RbScGaF7 (Amm2), +1.2% uniaxial strain along [001] | r2SCAN meta-GGA | computed bandgap 5.73 eV
Co₃IrNi₂Ta₂ (Cmmm) | DFT (PBEsol) | formation energy -0.38 eV per atom